Compound & Space group & Case & Functional & Result \\
\hline
TiTaC2 & R-3m & spin-orbit: if heavy & Ziman's formula (on r2SCAN's electron-phonon coupling, with PBEsol's spin-orbit correction) & phonon-limited temperature coefficient of resistivity α (300 K) 0.459 % per K \\
Zr3Be2Ge2 & Immm & - & DFT-r2SCAN & volumetric mass density 6.33 g/cm^3; energy relative to the most stable decomposition products -40 meV per atom; E_coh 5.38 eV/atom; electronic DOS g(E_F) 0.32 per eV per atom \\
Cs5NiO2(O2)2 & P-1 & - & r2SCAN+U & volume per atom 24.9 Å3/atom \\
Sn2GeTe3 & P3m1 & temperature: 300 & r2SCAN+rVV10 & c-axis lattice thermal conductivity at 300 K from the Boltzmann transport equation with r2SCAN 1.10 W m⁻¹ K⁻¹ \\
HfTi2VCN3 & P4/mmm & - & DFT-r2SCAN & G 189 GPa; Young modulus 457 GPa \\
In16O17 & Amm2 & - & r2SCAN's bands fitted to HSE06's (with spin-orbit coupling) & band-gap energy of the bands employed, from HSE06 with spin-orbit coupling (SOC) 1.10 eV \\
ZnAl & I41md & - & DFT-r2SCAN & volume per atom 16.3 Å3/atom \\
V6Bi & P4/nmm & - & DFT-r2SCAN & enthalpy of formation 0.03 eV/atom \\
FeSb2C6O6F12 & P4/mnc & - & HSE06, with a core hole and no reference & mean E_B(O 1s) from core-hole HSE06 529.98 eV \\
Ta2Mo3N2 & I4/mmm & - & DFT-r2SCAN & enthalpy of formation -0.72 eV/atom \\
MgNb2O4 & Pnnm & - & DFT-r2SCAN & G 123 GPa; Young modulus 301 GPa \\
Be2SnSiP4 (121) & I-4 & - & DFT-r2SCAN & E_surf 1.13 J m-2 \\
BaBe2As2 & I4/mmm & - & DFT-HSE06 & calculated bandgap energy 0.66 eV \\
Cd2Ni3O8 & C2/m & temperature: 300 & Boltzmann equation in r2SCAN+U+rVV10 & κ_l,avg (300 K, phonon BTE, r2SCAN+U) 13.44 W m⁻¹ K⁻¹; lowest directional κ_L at 300 K (r2SCAN+U, phonon BTE) 11.55 W m⁻¹ K⁻¹; ratio of maximum to minimum directional lattice thermal conductivity at 300 K from the Boltzmann transport equation with r2SCAN+U 1.36; mean relative phonon linewidth at 300 K (BTE, r2SCAN+U) 0.83 %; κ_C/(κ_P + κ_C) at T = 300 K (r2SCAN+U phonon BTE) 1.61 % \\
ZnAl2O4 spinel & Fd-3m & - & DFT-r2SCAN & magnetic moment 0.00 μ_B/atom \\
Zr2AlC MAX phase & P63/mmc & spin-orbit: if heavy & DFT-r2SCAN & electrical resistivity of a square nanowire 8 nm wide at 300 K (r2SCAN, with any SOC correction) 28.3 uOhm cm \\
VGe & Pnma & - & DFT-r2SCAN & enthalpy of formation -0.13 eV/atom \\
Ba6IrAu & C2 & - & r2SCAN with the coupling to phonons & r2SCAN Sommerfeld coefficient 11.00 mJ/(mol K²) \\
Co2Pd3 & R-3m & - & DFT-r2SCAN & magnetic moment 0.96 μ_B/atom \\
Pd2H3 & R-3c & - & DFT-r2SCAN & volume per atom 8.0 Å3/atom \\
AcAs & Fm-3m & temperature: 300, bands: hse06, carriers: holes, doping: 19 & perturbation theory (r2SCAN) & ε_∞ (AMSET input) 13.9 \\
YBiMgGeO6 & P21 & - & DFT-HSE06 & calculated lowest direct bandgap 4.87 eV; volumetric mass density 7.23 g/cm^3; energy relative to the most stable decomposition products 77 meV per atom \\
HfZrRu2Te2 & P-4m2 & - & DFT-r2SCAN & volume per atom 20.6 Å3/atom \\
SrZnGaSi5As2 & P-3m1 & - & DFT-HSE06 & calculated lowest direct bandgap 1.26 eV \\